- UGeSe [I4/mmm]: HISS highest spin magnetic moment among all atomic sites 2.313 Bohr magnetons; vs experimental value: ordered moment = 0.3 μB (UGeTe type, for U)
- RaAgSH [P4/nmm]: rSCAN calculated min. direct gap 1.808 eV
- Si3GeSn2 [P3m1], -2% (0001) biaxial strain: r2SCAN meta-GGA unit-cell parameter a 4.019 angstrom, c-axis length 20.79 angstrom, volumetric mass density 4.504 g/cm3, mean nearest-neighbour distance 2.451 angstrom, min. Sn–1NN distance 2.520 angstrom, largest Sn–ligand distance in the first coordination shell 2.819 angstrom
- TiCoGe [P63/mmc]: MACE-MPA-0 (machine-learned potential) cell volume per atom 13.6 Å^3/atom